Computed values

drift-diffusion with capture rates from HSE06-corrected PBE levels and PBE couplings run on Te in 1.9 µm of silicon, doped to 2e14 cm⁻³ finished: log₁₀ Jd = -18.7 A/cm²
drift-diffusion with HSE06 levels and capture coefficients run on calcium in a 250 nm film of Ga21In15N36 with a doping density of 3×10^16 cm^-3 finished: log₁₀ Jd = -25.5 A/cm²
drift-diffusion with capture rates from HSE06-corrected PBE levels and PBE couplings run on tellurium–gallium complex in a silicon layer of thickness 8 µm and dopant density 3×10¹⁴ cm⁻³ finished: log₁₀ Jd = -21.6 A/cm²
SRH generation in a device model with HSE06 levels and capture coefficients run on Ca impurity in 700-nm-thick Ga14In22N36 with a doping concentration of 2.5 × 10¹⁷ cm⁻³ finished: log₁₀ Jd = -14.9 A/cm²
SRH generation in a device model with HSE06 levels and capture coefficients run on Sr impurity in 600-nm-thick Ga19In17N36 with a doping concentration of 1 × 10¹⁷ cm⁻³ finished: log₁₀ Jd = -14.3 A/cm²